cubic perovskite TiBaO₃, at 12 GPa
functional: optB88-vdW
remark: doubtful
hole mass (harmonic mean over directions): 1.070 m_e

InB₂N₃ in P6₃/m
functional: r2SCAN
theoretical band gap: 2.46 eV

CaPd3Ge in Imma
functional: PBEsol
density of states within about 0.2 eV of the Fermi level: 0.464 states/eV per atom
shear modulus (Hill average): 32.90 GPa
Young's modulus (Hill average): 88.90 GPa
Poisson's ratio (Hill average): 0.351
longitudinal speed of sound in a polycrystal: 4.217 km/s
transverse speed of sound in a polycrystal: 2.020 km/s

CrBaS₂O₈ in R3̄
functional: WC
magnetic moment: 0.33 μB/atom

monoclinic AgCNS, -1.5% biaxial strain in the (100) plane, other dimensions held
functional: r2SCAN
electron effective mass: 0.60 m_e

PbCdSSe in R3m
functional: PBEsol
bulk modulus: 67 GPa

AlPd₄ in I4/m, on the lattice of Ni4Al
functional: PBEsol+DMFT
largest lasting moment of a d shell in the paramagnet: 0.014 μB
largest instantaneous moment of a d shell: 0.662 μB
mass enhancement of the quasiparticles: 1.029

V₂MoN in P4/nmm
functional: HSE06
elastic constant C44: 66.88 GPa
Poisson's ratio (Hill average): 0.316
longitudinal speed of sound in a polycrystal: 7.586 km/s
transverse speed of sound in a polycrystal: 3.939 km/s
elastic Debye temperature: 583.2 K

Ag₂GeSTe₂ in Cmc2₁, -0.8% uniaxial strain along [100]
functional: HSE06
theoretical band gap: 0.62 eV

Ni5Ag4 in I4/mmm
functional: OFR2
density of states within about 0.2 eV of the Fermi level: 1.125 states/eV per atom
spin polarisation near the Fermi level: -67.42 %
largest spin moment on one atom: 0.525 μB

Ni₂Si in Pnma, -2.25% biaxial strain in the (100) plane, other dimensions held
functional: LDA
density of states within about 0.4 eV of the Fermi level: 0.376 states/eV per atom

LaBaBS₄ in C2/m
functional: PET-MAD-S 1.6+D3(BJ) (machine-learned potential)
shear modulus (Hill average): 25.17 GPa
Young's modulus (Hill average): 64.11 GPa
Poisson's ratio (Hill average): 0.274
longitudinal speed of sound in a polycrystal: 4.446 km/s
transverse speed of sound in a polycrystal: 2.483 km/s
elastic Debye temperature: 284.8 K